Calculated properties

wurtzite ZnO [P6₃mc], substitutional technetium impurity at the zinc site, charge +3, spin 1, about C3v symmetry, nucleus: Tc with 5 O at 1.83 to 2.11 Å, part of the defect and with the most spin by HSE (remark: transition-metal guests' couplings missed their lab check; the orbital term is left out, and may be large) → a_iso for technetium-99 -326 MHz, technetium-99 anisotropic hyperfine coupling b (A∥ = a + 2b) 63.8 MHz